* Pt2NiGa (space group P4/mmm, tetragonal), gallium-site aluminum (Al_Ga), 1 of 8 replaced: optB86b-vdW (remark: doubtful: it includes the strain energy of another functional's geometry) ΔE_sub -1.0 eV
* ZrNiCu4 (space group F-43m, cubic): PBEsol+DMFT largest persistent d-electron local moment in the paramagnet 0.061 μ_B, largest equal-time local magnetic moment of any d shell 1.000 μ_B
* Ta2Fe3Co, slab model of the (10-10) surface, ca. 12 Å thick, in the ordered crystal's own setting, outermost Fe sites occupied by Mo: HSE03 (remark: doubtful: the cells may be in different spin or electronic states, so their differences needn't come from the stated change) net spin moment 1.4 Bohr magnetons per atom
* HfRhNiSn (110) surface (space group F-43m, cubic), film 9.0 angstroms in thickness: PBEsol N(E) within ~0.2 eV of E_F 0.698 states/eV per atom
* C15 TaCr2, chromium-site zirconium (Zr_Cr), 1 of 16 replaced: PBEsol ΔE_sub 1.5 eV
* WMo2CrC4 (space group Imm2): PBEsol+DMFT largest persistent d-electron local moment in the paramagnet 0.091 μ_B, largest equal-time local magnetic moment of any d shell 1.860 μ_B, quasiparticle mass enhancement 1/Z 1.097
* La8PtGe5 (space group I-4, tetragonal), neutral germanium monovacancy (V_Ge) (site 2 of 2), 28-atom supercell, elemental reference states: AM05 (remark: doubtful: it includes the strain energy of another functional's geometry) formation energy E_f 2.3 eV
* ZrIrCuAl (space group F-43m): r2SCAN volume 16 Å3/atom
* CsH (10-10) surface (space group P63/mmc, hexagonal), film 11.2 angstroms in thickness: SCAN+rVV10 (remark: doubtful: it includes the strain energy of another functional's geometry) surface formation energy 0.2 J m-2
* LaPdGa4 (110) surface (space group Cmcm, orthorhombic), film 12.5 angstroms in thickness: BEEF-vdW (remark: doubtful: it includes the strain energy of another functional's geometry) surface formation energy 0.9 J m-2
* α-PbO2-type GeO2 (space group Pbcn), P substituting for O, 1 in 16: MACE-MPA-0 (machine-learned potential) ΔE_sub 5.8 eV
* WPt2Ni (100) surface (space group I4/mmm, tetragonal), film 9.5 angstroms in thickness: r2SCAN average nearest-neighbor distance 2.600 Å, film thickness (nucleus to nucleus) 7.656 Å, shortest interatomic distance d_min 2.485 Å